Formula & Symmetry & System & Theory & Remark & ⁶⁹Ga isotropic hyperfine coupling [MHz] & Anisotropic part (A∥ − a_iso)/2 of the ⁶⁹Ga hyperfine interaction [MHz] \\
\hline
wurtzite GaN & P6_3mc & gallium antisite on the nitrogen site, charge -1, spin 1/2, about Cs symmetry, nucleus: Ga with 4 N at 1.92 to 1.96 Å, 4.99 Å from the atom with the most spin, mean of 2 alike & DD-PBE0 on HSE06 geometries & the isotropic part lacks core polarization & 37.6 & 2.88 \\